With HSE06, we obtain for an O vacancy near the o-Hf0.5Zr0.5O2(100)/a-SiO2 interface (interface 1, depth 3.0 Å into a-SiO2, 2 silicon neighbors) (remark: one site in one model; a metastable level; this method missed its lab check) an E(+1/0) − EV, with EV of amorphous SiO2 of 2.38 eV and a trap level (+1/0) below EC of a-SiO2 of 5.09 eV.
With HSE06, we obtain for a C vacancy near the interface of SiO2 on the polar faces of 4H-SiC (5.8 Å into the 4H-SiC from interface 2, the C face, (000-1), of 4H-SiC against SiO2, at a site bonded to 4 Si) (remark: one site in one model; a metastable level; this method missed its lab check) an E(-1/-2) − EV, with EV of amorphous SiO2 of 5.10 eV and a trap level (-1/-2) below EC of a-SiO2 of 2.37 eV.
Calculations on a Si dangling bond (backed by three Si, a centre of the Pb family) near the interface of nitrided SiO2 layer on Si(110) (0.8 Å deep in Si, measured from interface 1) with HSE06 (remark: one site in one model; this method failed its lab check) yield an E(0/-1) − EV, with EV of amorphous SiO2 of 4.44 eV and a trap level (0/-1) below EC of a-SiO2 of 3.03 eV.
Calculations on an O vacancy near the interface of monoclinic HfO2(001) on amorphous SiO2 (0.8 Å into the monoclinic HfO2 from interface 2, at a site bonded to 2 Hf) with HSE06 (remark: one site in one model; this method missed its lab check) yield an E(+1/0) − EV, with EV of amorphous SiO2 of 4.81 eV, a trap level (+1/0) below EC of a-SiO2 of 2.66 eV, a (0/-1) charge transition level above the VBM of monoclinic HfO2 of 5.42 eV, an E_CBM(monoclinic HfO2) − ε(0/-1) of 0.26 eV, an E(0/-1) − EV, with EV of amorphous SiO2 of 6.03 eV and a trap level (0/-1) below EC of a-SiO2 of 1.44 eV.
Calculations on near-interface N vacancy in SiO2/GaN(1-100) (distance into GaN from interface 2: 0.6 Å, first coordination shell of 3 Ga and 1 Si) with HSE06 (remark: one site in one model; a metastable level; the defect moves or rebonds away from this site; this method missed its lab check) yield an E(0/-1) − EV, with EV of amorphous SiO2 of 4.29 eV and a trap level (0/-1) below EC of a-SiO2 of 3.18 eV.